Formula	Space group	System	Theory	Defect's formation energy in mid-gap, under the growth that favours it [eV]	Interstitial's formation energy in mid-gap, from its element [eV]
Cu2MoO4	Fddd	interstitial Na	the study of a defect (r2SCAN, against HSE06's band edges)	1.98	-1.02
Sr2Zr7O16	R-3	interstitial S	the study of a defect (r2SCAN, against HSE06's band edges)	4.41	3.88